Simulation summary

r²SCAN+rVV10 run on rhombohedral Pb₃(AsO₄)Br₃ (R3m, #160) finished: Vzz at the Pb nucleus = -14.8 ×10²¹ V/m², asymmetry parameter of the electric field gradient at Pb = 0.46, Vzz at the As nucleus = 6.69 ×10²¹ V/m², asymmetry parameter of the electric field gradient at As = 0.00, As quadrupolar coupling magnitude = 50.3 MHz, highest nuclear quadrupole resonance frequency of arsenic = 25.2 MHz
r2SCAN meta-GGA run on tetragonal CrRuRh₆ (P4/mmm, #123), 99Ru Mössbauer spectrum finished: chemical isomer shift of Ru relative to ruthenium metal = -0.06 mm/s, nuclear quadrupole coupling constant of ruthenium = 0.16 mm/s, Vzz at the Ru nucleus = 2.11 ×10²¹ V/m², asymmetry parameter of the electric field gradient at Ru = 0.00